PBEsol predicts that stannite Cu₂HgSnTe₄ has a formation enthalpy of -0.11 eV per atom.